{"compound": "bare α-Al2O3(0001)", "system": "surface Al atom (bonded to 3 O, and to C and Co of the adsorbate; 0.5 Å above the adsorbate-free surface's top heavy atom) beside intact adsorbed dicobalt hexacarbonyl tert-butylacetylene, coverage 0.73 per nm²", "method": "r²SCAN ΔSCF on r²SCAN+rVV10 geometries", "remark": "its lab check passed, but had no case like this; a bond of the surface opens", "core-level Al 2p3/2 binding-energy shift (relative to the substrate's own line) [eV]": 0.56, "initial-state part of the Al 2p3/2 shift (relative to the substrate's own line) [eV]": 0.60, "final-state (screening) part of the Al 2p3/2 shift (relative to the substrate's own line) [eV]": -0.04}
{"compound": "AlN(0001) with 75% F coverage relative to the top-layer Al sites", "system": "surface Al atom (bonded to 3 N; 2.0 Å below the adsorbate-free surface's top heavy atom) beside reacted ZnEt2 (split into C2H5Zn (on F) and C2H5 (on Al)), adsorbed at a surface density of 1.00 × 10¹⁴ per cm²", "method": "r²SCAN ΔSCF on r²SCAN+rVV10 geometries", "remark": "its lab check passed, but had no case like this; the slab has an unscreened polarization field; the slab's own field lowers the top's lines by roughly 0.55 eV against the substrate's; other products may be lower; less sure, as electrons probably drifted into a level that the hole pulls down", "core-level Al 2p3/2 binding-energy shift (relative to the substrate's own line) [eV]": 0.69}
{"compound": "bare Cu(111)", "system": "Al atom (in C2H6Al; bonded to 2 C, and to 3 Cu of the surface) of the adsorbed product of the step AlMe3 → AlMe2* + Me*, coverage 1.14 per nm²", "method": "RPBE ΔSCF on r²SCAN+rVV10 geometries", "remark": "not checked against measurements; the product may have lower forms", "core-level Al 2p3/2 binding-energy shift (relative to Al bonded to 3 C in gaseous AlMe3, after adding the adsorbate-free surface's work function) [eV]": -2.26}
{"compound": "bare monoclinic HfO2(001)", "system": "Al atom (in AlCl2; bonded to 2 Cl, and to 2 O of the surface) of reacted AlCl3 (split into AlCl2 (on Hf and O) and Cl (on Hf)), coverage 0.95 per nm²", "method": "r²SCAN ΔSCF on r²SCAN+rVV10 geometries", "remark": "not checked against measurements; the surface is metastable, as it has a lower form; other products may be lower", "core-level Al 2p3/2 binding-energy shift (relative to Al bonded to 3 Cl in gaseous AlCl3) [eV]": -3.18, "initial-state part of the Al 2p3/2 shift (relative to Al bonded to 3 Cl in gaseous AlCl3) [eV]": -1.99, "final-state (screening) part of the Al 2p3/2 shift (relative to Al bonded to 3 Cl in gaseous AlCl3) [eV]": -1.19}